DFT results

We ran r2SCAN+SOC on a (010)-oriented surface of orthorhombic Mg₄La₂IrRh [Amm2] (t_film = 4.1 Å) (remark: doubtful: it includes the strain energy of another functional's geometry) and found that its specific surface energy is 0.77 J m-2. When the (100) surface of Y3Co [Pnma] (6.9 Å film) is calculated with PBEsol, the specific surface energy is 1.16 J m-2.